Computed values

ωB97M-V/SMD//B3LYP-D4 run on oxidative reaction between the HO2⁻ ion and the Ge–H bond of GeH(SiH3)F–H (model cluster for SiGe) in aqueous medium, extra explicit H2O: 3, etchant: 1 mol/L, reaction type: multistep oxidation (remark: this method missed its lab check; no saddle was found, so a constrained structure stands in for it) finished: electronic energy of the first transition state relative to the separated reactants (Ge-O forms) = -23.8 kJ/mol
ωB97M-V/SMD//B3LYP-D4 run on the aqueous cleavage of the Ge-O bond of GeF3-OSiH3 (a cluster model of SiGe's oxide) by HF, 3 further explicit waters, etchant at 1 mol/L, associative path (remark: this method missed its lab check; no saddle was found, so a constrained structure stands in for it) finished: electronic energy of the first transition state relative to the separated reactants (Ge-O forms) = -19.9 kJ/mol
ωB97M-V/SMD//B3LYP-D4 run on the aqueous cleavage of the Ge-Ge bond of GeH2F-GeH3 (a cluster model of germanium) by HF2⁻, 3 further explicit waters, etchant at 1 mol/L, associative path (remark: this method missed its lab check; no saddle was found, so a constrained structure stands in for it) finished: electronic energy of the first transition state relative to the separated reactants (Ge-F forms) = -17.0 kJ/mol
ωB97M-V/SMD//B3LYP-D4 run on HF-assisted hydrolysis of the Si-Br bond of SiH(SiH3)2-Br (cluster model of halogen-etched Si) in water, 3 additional explicit water molecules, 1 M etchant, associative mechanism (remark: this method missed its lab check; no saddle was found, so a constrained structure stands in for it) finished: electronic energy of the first transition state relative to the separated reactants (Si-O forms) = -22.1 kJ/mol